Computed values

* ordered Hf0.25Zr0.25Ti0.5O2 (P1, No. 1): PBEsol mean distance from Hf to its 7 nearest neighbours 2.134 Å
* ordered Hf0.5Zr0.5O2 (P2_1, No. 4): PBE mean distance from Hf to its 7 nearest neighbours 2.163 Å
* ordered Hf0.25Zr0.75Si (Pm, No. 6): LDA mean distance from Hf to its 7 nearest neighbours 2.734 Å
* HfNbZrTiO8 (Pm, No. 6): PBEsol mean distance from Hf to its 7 nearest neighbours 2.129 Å, mean distance from Nb to its 7 nearest neighbours 2.089 Å